DFT results

crystal & functional & remark & log₁₀ reaction probability per collision (100 °C, high-pressure limit) & log₁₀ reaction probability per collision (200 °C, high-pressure limit) & log₁₀ reaction probability per collision (300 °C, high-pressure limit) & log₁₀ reaction probability per collision (400 °C, high-pressure limit) \\
\hline
gas-phase ligand exchange between MoOF$_{4}$ and AlH(CH$_{3}$)$_{2}$ to form MoH(O)F$_{3}$ and Al(CH$_{3}$)$_{2}$F & transition-state theory with Eckart tunneling on ωB97M-V//ωB97X-D3(BJ) (ωB97X-V for some structures) & not checked against measurements; in ωB97M-V at 300 °C it's limited by collisions, so only an upper bound; overstated, as the saddle lies below the reactants & 0.0 & 0.0 & 0.0 & 0.0 \\